Ta₄WAs₅ (space group I4₁, No. 80) by r²SCAN+rVV10 -> V/N 16.9 A^3/atom
K₂TiMoN₄ (space group Pca2₁, No. 29) by DFT-HSE06 -> formation energy -0.76 eV/atom
Bi₁₀Mo₃O₂₄ (space group C2, No. 5) by DFT-HSE06 -> calculated band gap 4.00 eV
Y3Mg2In11Sn2N18 (space group P3) by DFT-r2SCAN -> formation energy -0.45 eV/atom
KCuO₂ (space group Immm, No. 71) by r²SCAN+U -> a-axis lattice thermal conductivity κ_lat at 300 K (r2SCAN+U, phonon BTE) 2.12 W/m·K, κ_lat,b (300 K, BTE, r²SCAN+U) 3.11 W/m·K, r²SCAN+U Boltzmann transport lattice thermal conductivity κ_lat along [001] at 300 K 12.48 W/m·K, largest principal value of the r2SCAN+U BTE lattice thermal conductivity tensor at 300 K 12.48 W/m·K, r2SCAN+U BTE phonon MFP at 50% thermal conductivity accumulation at 300 K 7.6 nm, average κL at 300 K without isotope scattering (r2SCAN+U, phonon BTE) 5.97 W/m·K
In₄GaP₅ (space group Cmc2₁, No. 36) by DFT-HSE06 -> calculated minimum direct band gap 1.65 eV, calculated electronic band gap Eg with SOC included 1.61 eV, theoretical density 4.63 g cm⁻³, formation energy ΔEcp relative to the most competing phases 14 meV/atom; vs expt.: Ga0.2In0.8P (alloy, F-43m): band gap 1.54 eV (single crystal, 300 K, direct, absorption)
Sc2ZrSe3 (space group P-3m1) by r²SCAN+rVV10 -> V/N 20.2 A^3/atom
Ga₂GeTe (space group Pmn2₁, No. 31) by r²SCAN+rVV10 -> theoretical density 5.37 g cm⁻³, formation energy ΔEcp relative to the most competing phases 42 meV/atom, cohesive energy (E_coh) 3.34 eV/atom
CaWN2 (space group R3m) by DFT-r2SCAN -> formation energy -1.03 eV/atom
α-CF₄(311̄) surface by r²SCAN+rVV10 -> γ_surf 0.10 J/m2
WSi₂ (space group C222, No. 21) by Boltzmann transport at a constant relaxation time (r²SCAN's bands fitted to HSE06's, with spin-orbit coupling) -> p-type Fermi surface complexity factor Nv*K* at 10²⁰ cm⁻³ and 600 K 1.9
SnTa₂MoSe₃S₃ (space group P6₃, No. 173) by HSEsol -> calculated minimum direct band gap 1.14 eV, theoretical density 7.07 g cm⁻³, formation energy ΔEcp relative to the most competing phases 1 meV/atom
Ta₂NbB₃O₁₂ (space group I4₁/amd, No. 141) by harmonic phonons in HSE06 (as a correction to r²SCAN's) -> HSE06 frequency of the softest zone-centre optic mode (negative when imaginary) 122 cm⁻¹, ω_max(Γ) (HSE06, no LO-TO splitting) 1160 cm⁻¹, HSE06 frequency of the lowest cell-doubling zone-boundary mode (imaginary modes shown as negative) 88 cm⁻¹, wavenumber of the largest imaginary mode at the HSE06 level (written as negative, 0 if absent) 0 cm⁻¹, highest phonon frequency calculated with HSE06 1189 cm⁻¹, HSE06 mean phonon frequency ⟨ω⟩ 554 cm⁻¹
Cu₂In₂Te₃S(111̄) surface (space group C2, No. 5) by r²SCAN+rVV10 -> γ_surf 0.49 J/m2
TlGaTe₂ (space group I4/mcm, No. 140), temperature: 600, bands: hse06, carriers: electrons, doping: 19 by phonons at Γ and the response to a field (r²SCAN) -> AMSET input static dielectric constant ε0 34.8, effective polar optical phonon energy 8 meV
CsIn₂SbAs (space group Pnma, No. 62) by r²SCAN+rVV10 -> theoretical density 5.82 g cm⁻³, formation energy ΔEcp relative to the most competing phases 63 meV/atom, cohesive energy (E_coh) 2.79 eV/atom, DOS at EF 0.23 per eV per atom